According to r2SCAN+U, scaled to measurement, K3 O6 Sb1 Th1 in R-3c, #167 has an energy of Mn⁴⁺'s ²E line from r2SCAN+U of 1.76 eV. According to r2SCAN+U, scaled to measurement, Li3 O4 Ta1 in P2/c, #13 has an energy of Mn⁴⁺'s ²E line from r2SCAN+U of 1.75 eV. According to r2SCAN+U, scaled to measurement, Al1 In1 O3 in R3c, #161 has an energy of Mn⁴⁺'s ²E line from r2SCAN+U of 1.81 eV.